HSE06 hybrid DFT gives tetragonal ordered Al0.5Ga0.5Te [P4/nmm] (-1.5% biaxial strain in the (001) plane, other dimensions held) a strain energy per atom of 4.573 meV atom⁻¹ and a mean biaxial stress (tension positive) of -2.261 GPa.
PBEsol+D3(BJ) gives orthorhombic Na3NbSe2Te2 [Fmm2] a mean atomic volume of 25.8 Å^3/atom.
r2SCAN meta-GGA gives monoclinic ordered CsK0.5Rb0.5Te3 [Cm] a bulk modulus B of 13 GPa.
N12 gives HfO3 [Cmcm] (remark: doubtful) an orientationally averaged effective hole mass (harmonic average) of 3.527 m₀.